## MgY3Cu8 (No. 8)
vdW-DF2 results
density of states within about 0.4 eV of the Fermi level: 0.603 states/eV per atom

## RuNiCu4Al6 (No. 99)
PBEsol results
density of states within about 0.4 eV of the Fermi level: 0.257 states/eV per atom

## Y2IrPt3Al4 (No. 115), neutral Y-site vacancy, 40 atoms/cell
r2SCAN+SOC results
density of states within about 0.4 eV of the Fermi level: 0.490 states/eV per atom

## ordered Ta0.75Nb0.25 (No. 123)
PBEsol results
density of states within about 0.4 eV of the Fermi level: 1.311 states/eV per atom

## ordered Zr0.6Ti0.4O (No. 12)
OFR2 results
remark: doubtful: the average over energy may be far from the value at the Fermi level itself, and can even change the other way
density of states within about 0.4 eV of the Fermi level: 0.420 states/eV per atom

## ZrTaC (No. 10)
HSE06 results
density of states within about 0.4 eV of the Fermi level: 0.444 states/eV per atom
energy of mixing from Zr2C and Ta2C in the P-3m1 structure: 45.14 meV/atom

## MnFeCo2Ni4 (No. 115), Au at the Ni position (next to 4 Co, 2 Fe, 2 Mn and 4 Ni), sublattice concentration 1/16
r2SCAN results
density of states within about 0.4 eV of the Fermi level: 0.644 states/eV per atom
spin polarisation near the Fermi level: -51.38 %
net spin moment of the cell: 50.01 μB
largest spin moment on one atom: 3.607 μB

## Ir3PtAl4 (No. 123), neutral H at an interstitial site, 32 atoms/cell
SCAN results
density of states within about 0.4 eV of the Fermi level: 0.183 states/eV per atom

## Ta7Ir6 (No. 166)
HISS results
density of states within about 0.4 eV of the Fermi level: 0.615 states/eV per atom

## AuCu3 (No. 194), Mn at the Cu position, sublattice concentration 1/18
r2SCAN results
remark: doubtful
density of states within about 0.4 eV of the Fermi level: 0.327 states/eV per atom

## Hf6FeGe2 (No. 157), neutral Fe-on-Ge antisite, 27 atoms/cell
PBEsol results
density of states within about 0.4 eV of the Fermi level: 0.983 states/eV per atom

## Ta4Al2CN (P-3m1), neutral O interstitial, 32-atom cell
r2SCAN results
density of states within about 0.4 eV of the Fermi level: 0.292 states/eV per atom